Computed values

| Crystal | Case | Theory | Remark | Ns↑ − Ns↓ in the atom's PAW sphere [electrons] | α minus β p-electron population in the atom's PAW sphere [electrons] | d contribution to the atomic spin moment inside the PAW sphere [electrons] |
|---|---|---|---|---|---|---|
| amorphous InGaZnO₄ generated with a cooling rate of 3 K/ps | In atom (neighbours O at 2.12, 2.13, 2.14, 2.15, 2.27 and 2.32 Å; nearest metal Ga at 3.18 Å; 4.86 Å from the defect) at an O vacancy (charge +1; the missing O was bonded to 2 In and 1 Zn; nearest metals Zn at 1.9 Å, In at 2.0 Å, In at 2.0 Å, Ga at 3.3 Å and Zn at 3.6 Å) | LAK on r2SCAN geometries | a learned potential made the glass; this form is never the stable one in HSE06 | 0.004 | 0.003 | 0.002 |